First-principles data

optPBE-vdW gives a N-on-O substitution (site 2 of 5) in HfScLuO<sub>5</sub> in Cmc2<sub>1</sub>, #36 (1 in 20) a net spin moment of the cell of 0.999 μB and a largest spin moment on one atom of 0.455 μB.
MACE-MPA-0 (machine-learned potential) predicts that AlTiZrSc in P4/nmm, #129 has a lowest optical phonon at the zone centre (negative if imaginary) of 112.8 cm⁻¹.